orthorhombic InGaAlSb$_{3}$ (space group Imm2), biaxial ε$_{∥}$ = +1%, (100) plane
functional: B3LYP
computed energy gap: 1.04 eV